Calculated properties

TaBeGa in Imma, #74, (1 1 0)-oriented surface | r2SCAN | WF: 4.06 eV
BaPdAs₂ in Cmcm, #63, (1 5 0)-oriented surface | r2SCAN | WF: 3.59 eV
Fe₃Ni₁₂Ge in P4/mmm, #123, (1 1 2)-oriented surface | r2SCAN | WF: 4.53 eV
La6Sn3O2 in Cmmm, (011) surface | r2SCAN | WF: 3.07 eV
SrPd₃Bi₂ in C2/m, #12, (1 0 0)-oriented surface | r2SCAN | WF: 3.96 eV
Ti₂NbAl in Cmcm, #63, (0 0 1)-oriented surface | r2SCAN | WF: 4.43 eV
Tb₂Co₂Al in Immm, #71, (0 1 1)-oriented surface | r2SCAN | WF: 2.96 eV
Cu₇Ag in Pmmm, #47, (1 1 1)-oriented surface | r2SCAN | WF: 4.53 eV
Li₄MgHg in P2₁/m, #11, (1 1 1)-oriented surface | r2SCAN | WF: 3.02 eV
HfTi₂AlN in Cmcm, #63, (0 1 0)-oriented surface | r2SCAN | WF: 4.85 eV
Hf₄GaP in P4/mcc, #124, (1 0 1)-oriented surface | r2SCAN+rVV10 | WF: 3.61 eV
HfZrOs₂ in Fm-3m, #225, (3 3 1)-oriented surface | r2SCAN | WF: 3.92 eV
La₂GdO₃ in P-3m1, #164, (10-12)-oriented surface | r2SCAN | WF: 2.34 eV
MoNiB₂ in Pnma, #62, (1 1 3)-oriented surface, treated as non-magnetic | r2SCAN | WF: 4.73 eV
La2Pd2Al in C2/c, (021) surface | r2SCAN | WF: 3.19 eV
BaAl₂Ge₂ in I4/mmm, #139, (1 0 3)-oriented surface | r2SCAN | WF: 3.62 eV
HfCoPb in F-43m, (110) surface, no spin | r2SCAN | WF: 4.20 eV
Ca₃Ni₄Ge₄ in Immm, #71, (1 1 4)-oriented surface, treated as non-magnetic | r2SCAN | WF: 3.82 eV
La₂SnSb in Cmcm, #63, (1 0 1)-oriented surface | r2SCAN | WF: 3.42 eV
ScNb₂Al₄ in I4/mmm, #139, (1 0 3)-oriented surface | r2SCAN | WF: 3.79 eV
CaNiGa2 in Cmcm, (041) surface, no spin | r2SCAN | WF: 3.53 eV
Tm₃InN in Pm-3m, #221, (1 1 1)-oriented surface | r2SCAN | WF: 4.05 eV
Ti₂GaO in P6₃/mmc, #194, (10-11)-oriented surface | PBEsol | WF: 3.78 eV
Pd4Ge in P-1, (010) surface | RPBE | WF: 4.72 eV
CaPdSn in Pnma, #62, (1 0 1)-oriented surface | r2SCAN | WF: 3.03 eV
Li₁₂Ag₆In in R-3, #148, (5-3-22)-oriented surface | r2SCAN | WF: 3.20 eV
Li₂BaSb₂ in I4/mmm, #139, (1 0 3)-oriented surface | r2SCAN+rVV10 | WF: 3.71 eV
Heusler Au₂ZrIn in Fm-3m, #225, (1 1 1)-oriented surface | r2SCAN | WF: 4.65 eV
Ca₃Zn₂Ge₃ in Cmcm, #63, (0 4 1)-oriented surface | r2SCAN | WF: 3.18 eV
Mn₂FePb₃ in Cmmm, #65, (0 1 0)-oriented surface | r2SCAN | WF: 4.07 eV
rocksalt yttrium bismuthide in Fm-3m, #225, (1 0 0)-oriented surface | PBEsol | WF: 4.04 eV
Tb₂MgGe₂ in P4/mbm, #127, (2 0 1)-oriented surface | r2SCAN | WF: 3.71 eV